Computed values

Within a learned potential, scheelite YLF is found to have a ΔE from this crystal to the lowest-energy alternative found by structure search (both optimized with a machine-learned interatomic potential) of 18 meV per atom.
Si5 Sr2 [#38] was studied in a learned potential, where its ΔE from this crystal to the lowest-energy alternative found by structure search (both optimized with a machine-learned interatomic potential) equals -61 meV per atom.
Within a learned potential, Mg1 Ni1 Si2 [#63] is found to have a ΔE from this crystal to the lowest-energy alternative found by structure search (both optimized with a machine-learned interatomic potential) of -21 meV per atom.